crystal; space group; system; functional; result
HfSTe; P3m1; 2D slab, 1-layer-thick film; PBE+D3(BJ); "average nearest-neighbour interatomic distance 2.655 Å; thickness t measured between outermost atomic centres 3.219 Å; lattice constant a 3.763 Å"
MoSeTe; P-3m1; 2D slab, number of layers: 3; rev-vdW-DF2; "average nearest-neighbour interatomic distance 2.610 Å; thickness t measured between outermost atomic centres 17.06 Å; avg. interlayer spacing 6.785 Å"
PbSn4Se5; I4/mmm; (100) surface, thickness t = 6.3 Å; PBEsol; "average nearest-neighbour interatomic distance 2.821 Å; extent of the slab's atomic coordinates along the surface normal 4.101 Å; separation of the closest pair of atoms 2.702 Å"
Pb3C2Ge; P3m1; (11-20) surface, 4.0 Å film; PBE; "average nearest-neighbour interatomic distance 2.321 Å; extent of the slab's atomic coordinates along the surface normal 3.350 Å; separation of the closest pair of atoms 2.211 Å"
PtCu; -; (11-20) slab, thickness ≈ 10 Å, indexed as {110} in the underlying cubic cell, Ni substituted for the outermost Cu; PBE; "average nearest-neighbour interatomic distance 2.583 Å; thickness t measured between outermost atomic centres 8.037 Å; nearest-neighbor distance between a substituted site and the rest of the film 2.511 Å"
zincblende gallium arsenide; -; (110) surface, thickness t = 16.3 Å; PBE; "average nearest-neighbour interatomic distance 2.486 Å; extent of the slab's atomic coordinates along the surface normal 14.77 Å; separation of the closest pair of atoms 2.466 Å"
Ru2PtNi2Al5; P4/mmm; (110) surface, thickness t = 6.4 Å; r2SCAN; "average nearest-neighbour interatomic distance 2.486 Å; extent of the slab's atomic coordinates along the surface normal 4.459 Å; separation of the closest pair of atoms 2.362 Å"
PtTe; R-3m; sheet, 3 layers; r2SCAN+D3(BJ); "average nearest-neighbour interatomic distance 2.596 Å; thickness t measured between outermost atomic centres 17.46 Å; avg. interlayer spacing 6.743 Å"
BiSb; P2/c; (001) surface, 12.8 Å film; PBEsol; "average nearest-neighbour interatomic distance 2.932 Å; extent of the slab's atomic coordinates along the surface normal 9.438 Å; separation of the closest pair of atoms 2.873 Å"
KLaC2O6; Cm; (010) surface, 10.4 Å film; PBEsol; "average nearest-neighbour interatomic distance 1.536 Å; extent of the slab's atomic coordinates along the surface normal 9.623 Å; separation of the closest pair of atoms 1.246 Å"
Al2AsSb; P3m1; (11-20) surface, thickness t = 10.4 Å; r2SCAN; "average nearest-neighbour interatomic distance 2.492 Å; extent of the slab's atomic coordinates along the surface normal 9.192 Å; separation of the closest pair of atoms 2.400 Å"
Ti3NbN4; R-3m; (11-20) surface, thickness t = 7.4 Å; LDA; "average nearest-neighbour interatomic distance 2.006 Å; extent of the slab's atomic coordinates along the surface normal 6.033 Å; separation of the closest pair of atoms 1.943 Å"
aluminum diboride (AlB2); -; (11-20) slab, ca. 8 Å thick, outermost aluminum exchanged for tungsten; PBEsol; "average nearest-neighbour interatomic distance 1.925 Å; thickness t measured between outermost atomic centres 6.166 Å; nearest-neighbor distance between a substituted site and the rest of the film 2.312 Å"
CSi3; P3m1; (11-20) surface, thickness t = 5.1 Å; PBEsol; "average nearest-neighbour interatomic distance 1.974 Å; extent of the slab's atomic coordinates along the surface normal 4.372 Å; separation of the closest pair of atoms 1.797 Å"
rammelsbergite (nickel diarsenide); Pnnm; (010) surface, thickness t = 11.5 Å; PBEsol; "average nearest-neighbour interatomic distance 2.308 Å; extent of the slab's atomic coordinates along the surface normal 10.20 Å; separation of the closest pair of atoms 2.276 Å"
Mg2Zn3Te5; R3m; (010) surface, thickness t = 4.4 Å; PBEsol; "average nearest-neighbour interatomic distance 2.604 Å; extent of the slab's atomic coordinates along the surface normal 2.896 Å; separation of the closest pair of atoms 2.552 Å"